First-principles data

## wurtzite Al<sub>0.67</sub>Sc<sub>0.33</sub>N(0001) film sandwiched between two Mo(110) electrodes under short-circuit boundary conditions, 8 cation planes thick, ordered alloy with zigzag chains of the rarer cation, bcc Mo strained to fit the film, abrupt single-domain model, with W in place of the metal of the electrode's first plane at its top interface, polarized toward the top interface, planes counted from the interface that the polarization points away from
r2SCAN+rVV10 results
remark: not checked against measurements
out-of-plane polar shift between the cation and anion sublattices at cation layer 7: 0.52 Å
out-of-plane polar shift between the cation and anion sublattices at cation layer 8: 0.55 Å